formula	system	method	remark	infrared intensity (per cell, field normal to the surface) [km/mol]
amorphous Si3N4 with surface NH2 (4.3 nm⁻²) and NH (4.3 nm⁻²)	band of the rock of NH2 bonded to Si (the higher in wavenumber of 2 such; one mode per cell) at the reacting site before the step N-H* + SiMe3(NMe2) → N-SiMe3* + HNMe2, cell area 1.2 nm²	r²SCAN+rVV10	not checked against measurements; one small patch, and a learned potential made the glass	4.9
OH-terminated amorphous SiO2 (4.1 OH nm⁻²)	band of the bend of OH bonded to Si (the lower in wavenumber of 2 such; 2 modes per cell) at the reacting site after the step O-H* + SiMe3(OMe) → O-SiMe2(OMe)* + CH4, cell area 1.5 nm²	r²SCAN+rVV10	not checked against measurements; one small patch, and a learned potential made the glass; the product may have lower forms	20
(001) face of silicon (2×1 structure, rest of the surface covered with H)	band of the Si-Cl stretch of Cl bonded to Si (one mode per cell) at the reacting site before the step Cl* + H* → HCl(g) (with one atom from each of two neighbouring top atoms that aren't dimerised (SiH-Cl and GeH-H); each site atom also has an outer H), cell area 2.4 nm²	rev-vdW-DF2	not checked against measurements	22
OH-terminated amorphous InGaZnO4 (6.9 OH nm⁻²)	band of the bend of OH bonded to Ga and In (mixed with the bend of OH bonded to two Zn; the 3rd highest in wavenumber of 3 such; one mode per cell) at the reacting site after the step O-H* + AlMe3 → O-AlMe2* + CH4, cell area 1.2 nm²	DFT (PBEsol)	not checked against measurements; one small patch, and a learned potential made the glass; the product may have lower forms	0.2